Simulation summary

[rev-vdW-DF2] AlH3(NMe3) adsorbed on bare C54-TiSi2(001), associative (non-dissociative) adsorption at 0.64 nm⁻² (remark: the thin slab distorts; the surface is metastable, as it has a lower form): shortest interfacial H-Ti bond, adsorbate H to substrate Ti = 1.86 Å